Calculated properties

We ran r2SCAN on Y2ScPtGa3Ge2 [Amm2] and found that its σ_abs/V for a small spherical nanoparticle in water at λ = 400–700 nm is 11 μm²/μm³ and its σ_abs/V for a small spherical nanoparticle in water at λ = 700–1350 nm is 4.1 μm²/μm³. We ran HSE06 on the cesium cerium fluoride CsCeF6 [P42/m] and found that its highest F on-site moment magnitude within atom-centered spheres is 0.49 μ_B. We ran r2SCAN+U on the barium tungsten fluoride BaWF7 [P21/m] and found that its principal EFG component Vzz at the Ba site is -3.25 ×10²¹ V/m², its ηQ(Ba) is 0.84, its modulus of the barium nuclear quadrupole coupling e²Qq/h is 18.5 MHz, its highest ν_NQR(Ba) is 10.3 MHz, its principal EFG component Vzz at the W site is 39.6 ×10²¹ V/m² and its ηQ(W) is 0.08. When the rubidium potassium selenide RbKSe2 [P-62m] is calculated with r2SCAN+rVV10, the m* of holes parallel to the (001) plane is 5.3 m0 and the mh* along c is 0.89 m0. When intermetallic CoIn6Bi2 [P-62m] is calculated with r2SCAN+rVV10, the resistivity × MFP, worst axis is 21.2 ×10⁻¹⁶ Ω m². We ran r2SCAN+rVV10 on In2(SO4)3·5H2O [P-1] and found that its shortest H–O bond length is 0.98 Å, its shortest S–O bond length is 1.46 Å and its shortest In–O bond length is 2.11 Å. We ran r2SCAN on Y2Mn3Al [R-3m] and found that its ⟨q_Bader⟩(Y) is 1.42 e, its ⟨q_Bader⟩(Mn) is -0.72 e and its ⟨q_Bader⟩(Al) is -0.68 e. We ran HSE06 on HgCdSe2 [Pmn21] and found that its theoretical band gap is 0.64 eV. We ran r2SCAN on Zr2AsP [P63/mmc] and found that its bare conduction-electron plasma energy Ep is 3.02 eV, its minimum principal-axis bare plasma energy ħω_p,min is 2.39 eV, its lowest plasmon energy is 18.68 eV, its solar absorptance of an opaque sample is 46 %, its daylight transmittance of a 10 nm film is 26 % and its bandwidth of hyperbolic dispersion is 0.00 eV. When the cesium potassium titanium fluoride Cs2KTiF6 [Immm] is calculated with r2SCAN+U, the modulus of the potassium nuclear quadrupole coupling e²Qq/h is 0.303 MHz, the highest ν_NQR(K) is 0.155 MHz, the principal EFG component Vzz at the Ti site is 8.97 ×10²¹ V/m², the ηQ(Ti) is 0.17, the modulus of the titanium nuclear quadrupole coupling e²Qq/h is 53.6 MHz and the highest ν_NQR(Ti) is 11.4 MHz. When Rb2YBiS4 [P2/m] is calculated with r2SCAN+rVV10, the number of 4p electrons per rubidium atom in filled states is 6.0, the barycentre of the filled part of the Rb 4p band referenced to the valence band edge Ev is -10.47 eV, the number of 4d electrons per yttrium atom in filled states is 1.7, the number of 6s electrons per bismuth atom in filled states is 2.0, the barycentre of the filled part of the Bi 6s band referenced to the valence band edge Ev is -9.52 eV and the number of 6p electrons per bismuth atom in filled states is 2.1. When intermetallic La2IrIn8 [P4/mmm] is calculated with r2SCAN, the compression modulus is 67 GPa.